Calculated properties

Q: What does HSE06 with spin-orbit coupling give for ordered Na<sub>0.5</sub>Li<sub>1.5</sub>Bi in P-3m1, trigonal?
A: The narrowing of HSE06's band gap by spin-orbit coupling is 0.00 eV and the band gap by HSE06 without spin-orbit coupling is 0.00 eV.

Q: What does r2SCAN give for LaPdSb in F-43m?
A: The relative energy of the ZrBeSi-type form is -23 meV per atom.